Calculated properties

With r2SCAN, we obtain for the (100) surface of IrPdGe2 in Pmn21 (10.9 Å film) an average nearest-neighbor distance ⟨dNN⟩ of 2.436 angstrom, a film thickness t from the outermost nuclear positions of 9.103 angstrom and a minimum interatomic distance of 2.392 angstrom.

Calculations on a sheet of TiSnSe₄ in No. 12 (4 ML) with rVV10 yield an average nearest-neighbor distance ⟨dNN⟩ of 2.629 angstrom, a thickness d from the bottommost to the topmost atom of 21.23 angstrom and an average spacing between neighboring layers of 6.008 angstrom.

With PBEsol, we obtain for a (101)-oriented surface of BaCaGa in No. 129 (film thickness 4.3 Å) an average nearest-neighbor distance ⟨dNN⟩ of 3.270 angstrom, a film thickness t from the outermost nuclear positions of 3.078 angstrom and a minimum interatomic distance of 3.198 angstrom.

Calculations on a (001)-oriented surface of CaNiGa₄ in No. 51 (film thickness 20.5 Å) with r2SCAN yield an average nearest-neighbor distance ⟨dNN⟩ of 2.540 angstrom, a film thickness t from the outermost nuclear positions of 19.10 angstrom and a minimum interatomic distance of 2.279 angstrom.

Calculations on a (110)-oriented surface of RuRh₃ in No. 123 (film thickness 5.7 Å) with r2SCAN yield an average nearest-neighbor distance ⟨dNN⟩ of 2.614 angstrom, a film thickness t from the outermost nuclear positions of 3.678 angstrom and a minimum interatomic distance of 2.588 angstrom.

With r2SCAN, we obtain for a (10-10)-oriented surface of NiAgCu₄ in No. 164 (film thickness 4.5 Å) an average nearest-neighbor distance ⟨dNN⟩ of 2.442 angstrom, a film thickness t from the outermost nuclear positions of 4.113 angstrom and a minimum interatomic distance of 2.330 angstrom.

Calculations on the (100) surface of W3Al8 in C2/m (4.5 Å film) with r2SCAN yield an average nearest-neighbor distance ⟨dNN⟩ of 2.618 angstrom, a film thickness t from the outermost nuclear positions of 3.715 angstrom and a minimum interatomic distance of 2.404 angstrom.

Calculations on a (10-10)-oriented surface of Ti₂Rh₃Cu in No. 164 (film thickness 3.7 Å) with r2SCAN yield an average nearest-neighbor distance ⟨dNN⟩ of 2.474 angstrom, a film thickness t from the outermost nuclear positions of 2.469 angstrom and a minimum interatomic distance of 2.390 angstrom.

Calculations on a (11-20)-oriented surface of β-strontium cyanamide in No. 166 (film thickness 5.9 Å) with HSE06 yield an average nearest-neighbor distance ⟨dNN⟩ of 1.546 angstrom, a film thickness t from the outermost nuclear positions of 3.756 angstrom and a minimum interatomic distance of 1.221 angstrom.

With PBEsol, we obtain for a (100) film of PdPb₂ (about 14 Å thick, with germanium in place of the outermost lead) an average nearest-neighbor distance ⟨dNN⟩ of 2.746 angstrom, a thickness d from the bottommost to the topmost atom of 11.75 angstrom and a first-neighbor distance from a substitutional site to the film's host atoms of 2.474 angstrom.

Calculations on a (100)-oriented surface of La₂ScTe₂S₂ in No. 139 (film thickness 11.9 Å) with r2SCAN yield an average nearest-neighbor distance ⟨dNN⟩ of 2.745 angstrom, a film thickness t from the outermost nuclear positions of 10.06 angstrom and a minimum interatomic distance of 2.396 angstrom.

With r2SCAN, we obtain for a (110)-oriented surface of VRuCoGa in No. 216 (film thickness 4.1 Å) (remark: doubtful) an average nearest-neighbor distance ⟨dNN⟩ of 2.364 angstrom, a film thickness t from the outermost nuclear positions of 2.515 angstrom and a minimum interatomic distance of 2.282 angstrom.

With r2SCAN, we obtain for a (10-11)-oriented surface of Ti₂Se₃ in No. 167 (film thickness 7.8 Å) an average nearest-neighbor distance ⟨dNN⟩ of 2.415 angstrom, a film thickness t from the outermost nuclear positions of 7.641 angstrom and a minimum interatomic distance of 2.369 angstrom.

With PBEsol, we obtain for the (0001) surface of Co2Se3 in R-3c (7.7 Å film) an average nearest-neighbor distance ⟨dNN⟩ of 2.350 angstrom, a film thickness t from the outermost nuclear positions of 5.070 angstrom and a minimum interatomic distance of 2.343 angstrom.

With r2SCAN, we obtain for a (100)-oriented surface of Ir₃Zn in No. 139 (film thickness 5.7 Å) an average nearest-neighbor distance ⟨dNN⟩ of 2.632 angstrom, a film thickness t from the outermost nuclear positions of 4.061 angstrom and a minimum interatomic distance of 2.597 angstrom.

Calculations on a (110) film of Hf₅In₃ (≈11-Å-thick layer, film plane {100} in the underlying cubic frame, outermost In exchanged for Ga) with PBEsol yield an average nearest-neighbor distance ⟨dNN⟩ of 2.983 angstrom, a thickness d from the bottommost to the topmost atom of 8.455 angstrom and a first-neighbor distance from a substitutional site to the film's host atoms of 2.947 angstrom.

Calculations on the (10-10) surface of Sc3NiGa3Ge2 in P-62m (17.2 Å film) with r2SCAN yield an average nearest-neighbor distance ⟨dNN⟩ of 2.575 angstrom, a film thickness t from the outermost nuclear positions of 15.77 angstrom and a minimum interatomic distance of 2.441 angstrom.

With PBEsol, we obtain for a (101)-oriented surface of Li₆S₂Se in No. 139 (film thickness 11.9 Å) an average nearest-neighbor distance ⟨dNN⟩ of 2.447 angstrom, a film thickness t from the outermost nuclear positions of 11.21 angstrom and a minimum interatomic distance of 2.392 angstrom.

Calculations on a (010)-oriented surface of TiV₂C in No. 63 (film thickness 4.3 Å) with r2SCAN yield an average nearest-neighbor distance ⟨dNN⟩ of 2.217 angstrom, a film thickness t from the outermost nuclear positions of 3.299 angstrom and a minimum interatomic distance of 2.211 angstrom.

Calculations on a (110)-oriented surface of ScAuZnIn in No. 216 (film thickness 11.7 Å) with r2SCAN yield an average nearest-neighbor distance ⟨dNN⟩ of 2.829 angstrom, a film thickness t from the outermost nuclear positions of 10.29 angstrom and a minimum interatomic distance of 2.797 angstrom.

Calculations on a (001)-oriented surface of Ta₄Nb in No. 87 (film thickness 6.6 Å) with r2SCAN yield an average nearest-neighbor distance ⟨dNN⟩ of 2.757 angstrom, a film thickness t from the outermost nuclear positions of 4.856 angstrom and a minimum interatomic distance of 2.744 angstrom.

With r2SCAN, we obtain for the (110) surface of Mg4Pt5Al in P4/mmm (8.3 Å film) an average nearest-neighbor distance ⟨dNN⟩ of 2.646 angstrom, a film thickness t from the outermost nuclear positions of 6.714 angstrom and a minimum interatomic distance of 2.490 angstrom.

With PBEsol, we obtain for a (100)-oriented surface of BaCuSn₃ in No. 107 (film thickness 4.9 Å) an average nearest-neighbor distance ⟨dNN⟩ of 2.821 angstrom, a film thickness t from the outermost nuclear positions of 2.989 angstrom and a minimum interatomic distance of 2.593 angstrom.

Calculations on a (110)-oriented surface of Ti₃Mo₂Pt in No. 123 (film thickness 8.9 Å) with r2SCAN yield an average nearest-neighbor distance ⟨dNN⟩ of 2.654 angstrom, a film thickness t from the outermost nuclear positions of 6.655 angstrom and a minimum interatomic distance of 2.629 angstrom.

With r2SCAN, we obtain for a (001)-oriented surface of Zr₂NiCu in No. 11 (film thickness 11.9 Å) an average nearest-neighbor distance ⟨dNN⟩ of 2.569 angstrom, a film thickness t from the outermost nuclear positions of 10.64 angstrom and a minimum interatomic distance of 2.466 angstrom.

Calculations on the (010) surface of Ba2CoN2 in C2/m (8.4 Å film) with PBEsol yield an average nearest-neighbor distance ⟨dNN⟩ of 2.111 angstrom, a film thickness t from the outermost nuclear positions of 5.639 angstrom and a minimum interatomic distance of 1.787 angstrom.

Calculations on a (110)-oriented surface of Rb₂TeO₂F₄ in No. 12 (film thickness 5.2 Å) with HSE06 yield an average nearest-neighbor distance ⟨dNN⟩ of 2.107 angstrom, a film thickness t from the outermost nuclear positions of 3.310 angstrom and a minimum interatomic distance of 1.804 angstrom.

With r2SCAN, we obtain for a (10-10)-oriented surface of Nb₂Cu₃Al in No. 194 (film thickness 4.3 Å) an average nearest-neighbor distance ⟨dNN⟩ of 2.467 angstrom, a film thickness t from the outermost nuclear positions of 2.755 angstrom and a minimum interatomic distance of 2.414 angstrom.

Calculations on a (100)-oriented surface of Rb₂RuCl₄Br₂ in No. 139 (film thickness 14.2 Å) with r2SCAN yield an average nearest-neighbor distance ⟨dNN⟩ of 2.627 angstrom, a film thickness t from the outermost nuclear positions of 14.07 angstrom and a minimum interatomic distance of 2.314 angstrom.

With r2SCAN, we obtain for a (110)-oriented surface of MnAgZn in No. 129 (film thickness 5.9 Å) an average nearest-neighbor distance ⟨dNN⟩ of 2.484 angstrom, a film thickness t from the outermost nuclear positions of 4.173 angstrom and a minimum interatomic distance of 2.124 angstrom.

Calculations on the (100) surface of UPTe in I4/mmm (8.0 Å film) with PBEsol yield an average nearest-neighbor distance ⟨dNN⟩ of 2.731 angstrom, a film thickness t from the outermost nuclear positions of 7.056 angstrom and a minimum interatomic distance of 2.426 angstrom.

With PBEsol, we obtain for a (001)-oriented surface of Ti₂Ta₂Nb₂C₃ in No. 12 (film thickness 21.7 Å) an average nearest-neighbor distance ⟨dNN⟩ of 2.123 angstrom, a film thickness t from the outermost nuclear positions of 19.41 angstrom and a minimum interatomic distance of 2.084 angstrom.